We ran PBEsol on Al3ZnP2 [C2/m] and found that its electronic density of states near the Fermi level (within about 0.4 eV) is 0.378 states/eV per atom, its polycrystalline shear modulus in the Voigt-Reuss-Hill approximation is 20.35 GPa, its modulus of elasticity (Hill average) is 56.25 GPa, its highest Γ-point phonon frequency of the simulation cell is 389.6 1/cm, its Al2P–Zn2P mixing energy (P-3m1 endmembers as reference) is 9.143 meV/atom and its ν_VRH is 0.382. We ran PBEsol on AuPd2 [I4/mmm] and found that its elastic stiffness coefficient c13 is 178.7 GPa, its elastic stiffness coefficient c33 is 221.3 GPa, its elastic stiffness coefficient c44 is 79.44 GPa, its ν_VRH is 0.389, its speed of sound (longitudinal, polycrystalline) is 4.164 km s⁻¹ and its transverse acoustic velocity vT in polycrystalline form is 1.774 km s⁻¹. When ordered Al0.25Ga0.75SeF [P3m1] is calculated with r2SCAN+D3(BJ), the hole effective mass (harmonic mean over directions) is 0.469 m_e, the polycrystalline shear modulus in the Voigt-Reuss-Hill approximation is 18.65 GPa, the modulus of elasticity (Hill average) is 47.00 GPa, the elastic stiffness coefficient c11 is 90.22 GPa and the elastic stiffness coefficient c12 is 28.91 GPa. When Sr2AlO4 [I4/mmm] is calculated with SevenNet-0 (machine-learned potential), the bulk modulus B0 is 118 GPa. When Sc2PdCu2 [I4/mmm] is calculated with BEEF-vdW, the average volume per atom is 17 Å³/atom. When MnNi2Al3 [P4/mmm] is calculated with PBEsol, the average volume per atom is 12 Å³/atom. When Cs2PdF6 [P-3m1] (at 20 GPa) is calculated with r2SCAN, the lowest q = 0 optical phonon frequency ν_opt (minus sign if imaginary) is 104.4 1/cm, the average ε∞ is 3.325, the static refractive index n(0) averaged over directions is 1.823 and the birefringence (ne − no) is -0.006. When Sn4S7Te [Pm] is calculated with LDA (remark: doubtful: it includes the strain energy of another functional's geometry), the heat of formation is -0.4 eV atom⁻¹. When dolomite-type BaB2SnO6 is calculated with PBEsol (remark: without LO-TO splitting), the top zone-centre optical mode is 1222 1/cm. When Pt3Au [P-6m2] is calculated with r2SCAN+rVV10, the electronic density of states near the Fermi level (within about 0.2 eV) is 1.240 states/eV per atom and the average band velocity magnitude at EF is 3.832 10⁵ m/s. We ran PBEsol on IrCu8 [I4/mmm] (-1.5% uniaxial strain along [110]) and found that its average volume per atom is 12 Å³/atom. When Sc3ZnIn3Si2 [P-62m] is calculated with PBEsol, the electronic density of states near the Fermi level (within about 0.2 eV) is 0.577 states/eV per atom, the polycrystalline shear modulus in the Voigt-Reuss-Hill approximation is 40.31 GPa, the modulus of elasticity (Hill average) is 104.5 GPa, the elastic stiffness coefficient c11 is 142.1 GPa, the elastic stiffness coefficient c12 is 66.41 GPa and the elastic stiffness coefficient c13 is 55.97 GPa.